DFT results

Formula; Symmetry; Case; Theory; Result
PtPdAgGa; P4mm, #99; Pb replacing Ga (Pb_Ga), on 1 of 8 sublattice sites; r2SCAN; "lattice constant a 2.956 Å; lattice constant c 7.160 Å; mean distance from the doped site to its 12 nearest neighbours 2.816 Å; change in volume per atom 2.353 %"
La₂CoNiN; P4/mmm, #123; neutral N vacancy (V_N), 30-atom supercell, referenced to the pure elements; N12; formation energy 3.07 eV
Fe2GeSi; P4/mmm; Sb substituting for Si, 1 in 8; r2SCAN; substitution energy 3.20 eV
Y₂IrSi₂; P4/mbm, #127; (1 0 0) slab, film thickness 12.9 Å; HSE06; calculated band gap 0.00 eV
RbCdInCl₆; P312, #149; (11-20) slab, film thickness 6.7 Å; r2SCAN; "mean distance to the nearest neighbour 2.525 Å; distance between the film's outermost nuclei 6.593 Å; shortest distance between two atoms 2.359 Å"
BaCaRh₂Ge₂; P4mm, #99; neutral Ge-on-Rh antisite (Ge_Rh), 24-atom supercell, referenced to the pure elements; optB88-vdW; formation energy 1.74 eV
In3GaPAs3; P1; Sb substituting for As (next to 4 In), 1 in 12; r2SCAN; "lattice constant a 4.222 Å; lattice constant b 7.315 Å; lattice constant c 7.320 Å; mean distance from the doped site to its 4 nearest neighbours 2.752 Å; change in volume per atom 1.416 %"
La₂Rh₄NiAs₃; C222, #21; -; BEEF-vdW; "density of states within about 0.4 eV of the Fermi level 0.819 states/eV per atom; spin polarisation near the Fermi level -6.85 %; largest spin moment on one atom 0.303 μB"